Simulation summary

## Ga11Ti2V11O48 (space group P1)
r²SCAN results
Young's modulus (Y): 211 GPa

## triclinic Re2Mo10ThPbSe4S12 (space group P-1)
r²SCAN results
Young's modulus (Y): 125 GPa

## ScNbN2 (space group R-3m)
PBEsol results
Young's modulus (Y): 416 GPa

## triclinic CrNiO3 (space group P-1)
r2SCAN+U results
Young's modulus (Y): 257 GPa

## orthorhombic Sn2HfS4 (space group Pnma)
r2SCAN+rVV10 results
Young's modulus (Y): 56 GPa

## Zn2Sb3As (space group P21/c)
r²SCAN results
Young's modulus (Y): 66 GPa

## tetragonal Nb12Ta6Bi4O13 (space group P4/mmm)
r²SCAN results
Young's modulus (Y): 205 GPa

## monoclinic MgRbCsGeTe4 (space group C2)
r2SCAN+rVV10 results
Young's modulus (Y): 16 GPa

## tetragonal Bi2Ir5RhTi2Hf4Sb4 (space group P-4m2)
r²SCAN results
Young's modulus (Y): 174 GPa

## trigonal CuNi2Ba2 (space group P-3m1)
r²SCAN results
Young's modulus (Y): 28 GPa

## hexagonal Sc7B10S2 (space group P-6m2)
r²SCAN results
Young's modulus (Y): 369 GPa

## rhombohedral WTe7O24 (space group R-3)
r²SCAN results
Young's modulus (Y): 253 GPa

## orthorhombic Rb3As9P2 (space group Pbcn)
r2SCAN+rVV10 results
Young's modulus (Y): 14 GPa

## GaAl4As5 (space group R3m)
r²SCAN results
Young's modulus (Y): 112 GPa

## monoclinic Ta4Cu2O11 (space group C2/c)
r2SCAN+U results
Young's modulus (Y): 134 GPa

## tetragonal AlGa3Au3CuTe8 (space group P-4)
r2SCAN+rVV10 results
Young's modulus (Y): 59 GPa